First-principles data

## nickel (111) substrate carrying an adsorbed layer of atomic aluminum, surface cell area 0.85 nm²
optB88-vdW//rev-vdW-DF2 results
remark: not checked against measurements
average formation energy per adsorbate at a coverage of 1.2 nm⁻², relative to bulk Al: -0.73 eV
average formation energy per adsorbate at a coverage of 9.4 nm⁻², relative to bulk Al: -0.96 eV
average formation energy per adsorbate at a coverage of 11.8 nm⁻², relative to bulk Al: -0.89 eV
average formation energy per adsorbate at a coverage of 14.2 nm⁻², relative to bulk Al: -0.83 eV
average formation energy per adsorbate at a coverage of 15.3 nm⁻², relative to bulk Al: -0.78 eV
average formation energy per adsorbate at a coverage of 18.9 nm⁻², relative to bulk Al: -0.41 eV

## ruthenium (10-15) substrate carrying an adsorbed layer of atomic carbon, surface cell area 1.35 nm²
r2SCAN+rVV10//rev-vdW-DF2 results
remark: the surface itself rearranges
adsorbate formation energy averaged over the layer, 8.9 nm⁻², with chemical potentials set by CH4(g) and H2(g): 1.44 eV
adsorbate formation energy averaged over the layer, 12.6 nm⁻², with chemical potentials set by CH4(g) and H2(g): 1.62 eV
adsorbate formation energy averaged over the layer, 13.3 nm⁻², with chemical potentials set by CH4(g) and H2(g): 1.72 eV

## an adlayer of OH on Sc/Si-terminated ScSi(010) (axes c < a < b), 1.16 nm² cell
optB88-vdW//rev-vdW-DF2 results
remark: not checked against measurements; lies above a mixture of thinner and denser layers in rev-vdW-DF2
adsorbate formation energy averaged over the layer, 5.2 nm⁻², with chemical potentials set by H2O(g) and H2(g): -1.82 eV

## CH3CH(CH3)O(ads) layer on TiSi(210) (Si-term., b < c < a), surface cell area 0.97 nm²
rev-vdW-DF2 results
remark: not checked against measurements; the surface itself rearranges; at best metastable in rev-vdW-DF2; a forced packing, past saturation
average formation energy ΔE_form per adsorbed species at 7.2 adsorbates/nm², with gaseous CH4, H2O and H2 as references: 2.07 eV

## CoSi(100) slab with Co/Si termination and a CH3O adsorbate layer, surface cell area 1.17 nm²
rev-vdW-DF2 results
remark: not checked against measurements; the surface itself rearranges; at best metastable in rev-vdW-DF2; may be far too high, as forms that rebuild the surface were set aside
average formation energy ΔE_form per adsorbed species at 12.8 adsorbates/nm², with gaseous CH4, H2O and H2 as references: 1.39 eV

## N(CH3)2 on Ni-terminated delta-Ni2Si(100), cell setting b < a < c, surface cell area 1.05 nm²
RPBE//rev-vdW-DF2 results
remark: not checked against measurements
average formation energy ΔE_form per adsorbed species at 1.0 adsorbates/nm², with gaseous CH4, NH3 and H2 as references: 2.21 eV
average formation energy ΔE_form per adsorbed species at 1.9 adsorbates/nm², with gaseous CH4, NH3 and H2 as references: 2.22 eV
average formation energy ΔE_form per adsorbed species at 2.9 adsorbates/nm², with gaseous CH4, NH3 and H2 as references: 2.37 eV
average formation energy ΔE_form per adsorbed species at 3.8 adsorbates/nm², with gaseous CH4, NH3 and H2 as references: 2.45 eV
average formation energy ΔE_form per adsorbed species at 4.8 adsorbates/nm², with gaseous CH4, NH3 and H2 as references: 2.70 eV
average formation energy ΔE_form per adsorbed species at 5.7 adsorbates/nm², with gaseous CH4, NH3 and H2 as references: 3.05 eV

## an adlayer of atomic Br on Si-terminated TaSi2(10-12), 1.53 nm² cell
r2SCAN+rVV10//rev-vdW-DF2 results
remark: not checked against measurements
average formation energy per adsorbate with respect to Br2 gas, 0.7 adsorbates/nm²: -2.11 eV
average formation energy per adsorbate with respect to Br2 gas, 2.6 adsorbates/nm²: -2.13 eV
average formation energy per adsorbate with respect to Br2 gas, 3.9 adsorbates/nm²: -2.10 eV
average formation energy per adsorbate with respect to Br2 gas, 5.2 adsorbates/nm²: -2.07 eV
average formation energy per adsorbate with respect to Br2 gas, 6.5 adsorbates/nm²: -1.97 eV

## surface-bound C2H5 on the (111) facet of platinum, surface cell area 1.29 nm²
r2SCAN+rVV10//rev-vdW-DF2 results
adsorbate formation energy averaged over the layer, 0.8 nm⁻², with chemical potentials set by CH4(g) and H2(g): 0.66 eV
adsorbate formation energy averaged over the layer, 3.1 nm⁻², with chemical potentials set by CH4(g) and H2(g): 0.70 eV
adsorbate formation energy averaged over the layer, 3.9 nm⁻², with chemical potentials set by CH4(g) and H2(g): 0.72 eV
adsorbate formation energy averaged over the layer, 4.7 nm⁻², with chemical potentials set by CH4(g) and H2(g): 0.74 eV
adsorbate formation energy averaged over the layer, 5.4 nm⁻², with chemical potentials set by CH4(g) and H2(g): 0.79 eV
adsorbate formation energy averaged over the layer, 6.2 nm⁻², with chemical potentials set by CH4(g) and H2(g): 0.92 eV

## layer of adsorbed N(CH3)2 on silicon-terminated Mo5Si3 (110), surface cell area 1.01 nm²
rev-vdW-DF2 results
remark: not checked against measurements
average formation energy ΔE_form per adsorbed species at 1.0 adsorbates/nm², with gaseous CH4, NH3 and H2 as references: 0.56 eV
average formation energy ΔE_form per adsorbed species at 2.0 adsorbates/nm², with gaseous CH4, NH3 and H2 as references: 0.77 eV
average formation energy ΔE_form per adsorbed species at 3.0 adsorbates/nm², with gaseous CH4, NH3 and H2 as references: 0.92 eV
average formation energy ΔE_form per adsorbed species at 4.0 adsorbates/nm², with gaseous CH4, NH3 and H2 as references: 1.01 eV
average formation energy ΔE_form per adsorbed species at 5.0 adsorbates/nm², with gaseous CH4, NH3 and H2 as references: 1.15 eV
average formation energy ΔE_form per adsorbed species at 6.0 adsorbates/nm², with gaseous CH4, NH3 and H2 as references: 1.54 eV

## an adlayer of CH3C on Rh(211), 1.07 nm² cell
r2SCAN+rVV10//rev-vdW-DF2 results
remark: the slab's lower magnetic state isn't used
adsorbate formation energy averaged over the layer, 9.4 nm⁻², with chemical potentials set by CH4(g) and H2(g): 1.54 eV
adsorbate formation energy averaged over the layer, 11.2 nm⁻², with chemical potentials set by CH4(g) and H2(g): 1.88 eV

## adlayer of MoCp on Mo/Si-terminated tetragonal MoSi2(110), surface cell area 1.61 nm²
optB88-vdW//rev-vdW-DF2 results
remark: not checked against measurements; at best metastable in rev-vdW-DF2; a forced packing, past saturation; lies above a mixture of thinner and denser layers in rev-vdW-DF2
average formation energy per adsorbate at a coverage of 5.0 nm⁻², relative to bulk Mo and gas-phase CH4 and H2: 5.67 eV

## Ti5Si3(0001) slab with Si/Ti termination and a CH adsorbate layer, surface cell area 1.44 nm²
optB88-vdW//rev-vdW-DF2 results
remark: not checked against measurements; the surface itself rearranges; its magnetic state may differ from rev-vdW-DF2's; the program warned about an electronic state
adsorbate formation energy averaged over the layer, 9.7 nm⁻², with chemical potentials set by CH4(g) and H2(g): 1.21 eV